DFT results

1. α-quartz O2Si in P3221, complex formed by silicon-site magnesium and a copper interstitial defect (Mg_Si–Cu_i), charge +2, spin 3/2, about C1 symmetry, nucleus: O with 1 Si at 1.63 Å, 1 Cu at 1.85 Å and 1 Mg at 1.92 Å, 3.13 Å from the atom with the most spin: r2SCAN on HSE06 geometries ¹⁷O nuclear quadrupole coupling e²Qq/h 4.05 MHz, site spin magnetisation (Voronoi-cell integration) 0.123 electrons
2. ordered Hf0.5Zr0.5O2 in Pc, complex formed by hafnium-site gallium and hafnium-site tungsten (Ga_Hf–W_Hf), polar orthorhombic phase, Hf and Zr in alternate (001) planes, charge -2, spin 3/2, about C1 symmetry, nucleus: O with 1 Zr at 2.11 Å, 1 Hf at 2.12 Å and 1 W at 2.12 Å, 2.12 Å from the atom with the most spin: HSE (remark: the sign means little, as η is near 1) ¹⁷O nuclear quadrupole coupling e²Qq/h 2.14 MHz, asymmetry parameter η 0.97
3. monoclinic HfO2 in P21/c, complex formed by hafnium-site strontium and hafnium-site tantalum (Sr_Hf–Ta_Hf), charge 0, spin 1/2, about C1 symmetry, nucleus: O with 1 O at 2.08 Å and 4 Hf at 2.19 to 2.46 Å, 2.08 Å from the atom with the most spin: PBEsol on HSE06 geometries isotropic hyperfine parameter a for ¹⁷O -59.5 MHz, ¹⁷O anisotropic hfi parameter (A∥ − a)/2 -62.5 MHz, ¹⁷O nuclear quadrupole coupling e²Qq/h -5.65 MHz, site spin magnetisation (Voronoi-cell integration) 0.396 electrons
4. corundum (Al2O3), complex formed by oxygen-site nitrogen and aluminum-site yttrium (N_O–Y_Al), charge state 0, total spin 1/2, approximate point group C1: PBEsol on HSE06 geometries total aluminum spin population 0.01 electrons, total nitrogen spin population 0.76 electrons, total oxygen spin population 0.20 electrons, total yttrium spin population 0.03 electrons
5. Sn(NMe2)4 adsorbed on GaN(0001), with OH on three in four of the top Ga atoms and H2O on the rest, coverage 0.95 per nm², intact: r2SCAN+rVV10 (remark: not checked against measurements; the slab has an unscreened polarization field; the surface is metastable, as it has a lower form) adsorption energy, negative when adsorption is favourable -1.01 eV
6. a-InGaO (In:Ga = 1:5), O atom (bonded to 2 In and 2 Ga; 2.98 Å from the defect) at an O vacancy holding two H (charge +2; as one H on metal and a hydroxyl; the missing O was bonded to 1 In and 2 Ga; nearest metals Ga at 1.8 Å, Ga at 1.9 Å, In at 2.3 Å, Ga at 3.1 Å and Ga at 3.3 Å): HSE06 on r2SCAN geometries (remark: such values missed their lab check; a learned potential made the glass; the sign means little, as η is near 1) ¹⁷O NMR quadrupolar coupling parameter C_Q 1.84 MHz
7. clean NiAl(110), ordered monolayer of the sulfonic acid C6H6O3S (R-SO3H → RSO3* + ½ H2, R = phenyl): rev-vdW-DF2 (remark: not checked against measurements; a small difference, which magnifies errors) incremental reaction energy per added molecule (3.46 → 4.33 nm⁻², negative if exothermic) -0.8 eV
8. an NbOI2-type monolayer of TaOClBr (Cl and Br on alternate bridges, with the metals paired across Cl), relaxed from a polar start: r²SCAN (remark: not checked against measurements; it has no polar well; another form is lower than the polar one) lattice constant along the M–O chain axis 3.841 Å, lattice constant along the halogen-bridged axis 6.847 Å, thickness between the outermost atomic planes 3.93 Å, metal dimerization, long minus short metal-metal distance across the halogen bridges 1.044 Å